DFT results

r²SCAN predicts that the (20-25) facet of Sr<sub>2</sub>Pt<sub>3</sub>O<sub>8</sub> [R-3m, No. 166] (top layer Sr, then 4 O) has a surface energy of 1.28 J/m2.